Calculations on Cu₃AlTe₄ in I4̄2m with PBEsol yield a density of states within about 0.4 eV of the Fermi level of 0.544 states/eV per atom.
With r2SCAN+D3(BJ), we obtain for a neutral missing Se atom (site 2 of 3) in TaSn₄S₇Se₃ in P3m1 (45-site supercell) a density of states within about 0.4 eV of the Fermi level of 0.176 states/eV per atom.
With r2SCAN, we obtain for a Fe substitutional on Ni in PdNiGe in P4/nmm (dopant: Fe, 12.5%) a density of states within about 0.4 eV of the Fermi level of 0.340 states/eV per atom.
With r2SCAN+SOC, we obtain for a neutral Se-on-S antisite (site 1 of 2) in Y₈PtSe₃S₄ in R3̄m (64-site supercell) a density of states within about 0.4 eV of the Fermi level of 0.436 states/eV per atom.
Calculations on an Au substitutional on Nb (5-fold site) in Ba₂Nb₅O₉ in P4/mmm (1 out of 10) with PBEsol yield a density of states within about 0.4 eV of the Fermi level of 0.146 states/eV per atom.
With rev-vdW-DF2, we obtain for Cd substituting for Mg (next to 3 Ag, 4 Au, 6 Mg and 1 Rh) in Mg4RhAu2Ag in R-3m (1 in 16) a density of states within about 0.4 eV of the Fermi level of 0.324 states/eV per atom.
Calculations on a Pb substitutional on Al (3-fold site) in Sr₅Al₅Sn in P6̄m2 (1 out of 20) with HSE06 yield a density of states within about 0.4 eV of the Fermi level of 0.275 states/eV per atom.
Calculations on a neutral O interstitial in SrPt3 in R-3m (36-atom cell) with HSE03 yield a density of states within about 0.4 eV of the Fermi level of 0.444 states/eV per atom.